crystal & symmetry & system & method & result \\
\hline
SrMg₂Sb₂ & P3̄m1 & Li_Mg & HSE06 & (−/0) charge transition level above the VBM 0.04 eV; (−/0) charge transition level below the CBM 1.47 eV \\
LaMg₂(101̄1) & P6₃/mmc & top layer half a plane of Mg, then La & r²SCAN & electron work function 3.18 eV \\
Li₆Ho(BO₃)₃ & P2₁/c & Be_B, site 4e at 0.41 0.64 0.34 & r²SCAN with HSE06 band edges & unpaired-electron count n_unp at a net charge of +1 0.00; unpaired-electron count n_unp at a net charge of 0 1; unpaired-electron count n_unp at a net charge of -1 0.00 \\
Bi₃Mn₂Sb₃O₁₄(011̄2) & R3̄m & top layer half a plane of Bi₂Sb₂, then O, from the bulk band edges & r²SCAN+U & ionization potential 4.13 eV \\
Cu₂ZnSnSeS₃ & P1 & Al_Sn, in the growth that favours it most & r²SCAN with HSE06 band edges & defect formation energy at the valence band maximum (q = 0) 0.89 eV; defect formation energy at the valence band maximum (q = -1) 0.95 eV \\
Ca₄MgSi₂N₆ & Fddd & Hᵢ & r²SCAN with HSE06 band edges & (−/+) charge transition level above the VBM 2.25 eV; (−/+) charge transition level below the CBM 1.39 eV \\
LaAu₃F₁₂(101̄4) & R3̄c & top layer F (out of AuF₂), then F, AuF (out of AuF₂) and F, from the bulk band edges & r²SCAN & ionization potential 8.56 eV \\
Zn₄V₂O₉ & P2₁ & Zn_V, site 2a at 0.14 0.17 0.0 & r²SCAN with HSE06 band edges & emission linewidth at room temperature for electron capture by the -2 charge state 0.52 eV \\
GaInSb (Ga fraction 0.756) & F4̄3m & random-alloy phase & HSE06 & computed band gap with SOC 0.44 eV; computed bowing parameter b of the energy gap 0.50 eV \\
ScInS₂ & R3̄m & Zr_Sc, in the growth that favours it most & r²SCAN with HSE06 band edges & defect formation energy with E_F halfway between the VBM and CBM -0.13 eV \\
Al₂Ge₂O₇(001) & P2₁/c & top layer half a plane of O, then O, from the bulk band edges & r²SCAN & electron affinity χ 4.67 eV \\
Cu₂MgSiSe₂S₂(112) & Fmm2 & top layer Cu₂SeS, then MgSiSeS, from the bulk band edges & r²SCAN & electron affinity χ 3.82 eV \\